otherwise H-passivated Si(001)-(2×1) surface, band of the Si-Si stretch of SiH2 bonded to two Si (mixed with the Si-Si stretch of SiH3 bonded to Si; motion of the slab's own bonds; one mode per cell) at the reacting site after the step Si2H6(g) → Si2H5* + H* (at the two atoms of one dimer (bare Si and bare Si)), in-plane cell area of 2.4 nm² / rev-vdW-DF2 (remark: the product may have lower forms) / harmonic wavenumber: 457 cm-1